Calculated properties

YScGaN<sub>3</sub> in #156
functional: r2SCAN+D3(BJ)
formation energy from the elements: -1.43 eV atom⁻¹

Ta<sub>4</sub>RuAl<sub>11</sub> in #21
functional: DFT (LDA)
formation energy from the elements: -0.30 eV atom⁻¹

ordered Mg<sub>0.25</sub>Zn<sub>0.75</sub>O in #121
functional: DFT-r2SCAN
formation energy from the elements: -1.97 eV atom⁻¹

In<sub>5</sub>PAs<sub>3</sub>Sb in #8
functional: PET-MAD-S 1.6 (machine-learned potential)
formation energy from the elements: -0.33 eV atom⁻¹

galena (PbS) in Fm-3m, started as Pmmn
functional: r2SCAN+rVV10
formation energy from the elements: -0.74 eV atom⁻¹
experiment: formation enthalpy = -100 kJ/mol (298 K)

delta3-MoN
functional: DFT-PBE
formation energy from the elements: -0.63 eV atom⁻¹
experiment: MoN (phase not stated): formation enthalpy = -17 kcal/mol

CsGaSeTe in Fmmm
functional: PET-OMAD-S (machine-learned potential)
formation energy from the elements: -0.80 eV atom⁻¹

δ′-NbN, initial symmetry P63/mmc
functional: DFT-PBE
formation energy from the elements: -1.14 eV atom⁻¹
experiment: NbN (phase not stated): formation enthalpy = -56.2 kcal/mol, or -1.22 eV/atom (298 K)

BaPbRu<sub>2</sub>O<sub>6</sub> in #44
functional: DFT-PBE
formation energy from the elements: -1.33 eV atom⁻¹

Ir<sub>2</sub>GaSb in #187
functional: DFT-PBE
formation energy from the elements: -0.23 eV atom⁻¹

SnPtSe<sub>4</sub> in #10
functional: DFT-r2SCAN
remark: doubtful: it includes the strain energy of another functional's geometry
formation energy from the elements: -0.44 eV atom⁻¹

Cs<sub>2</sub>CdF<sub>2</sub>Cl<sub>2</sub> in #123
functional: PET-MAD-S 1.6+D3(BJ) (machine-learned potential)
formation energy from the elements: -2.38 eV atom⁻¹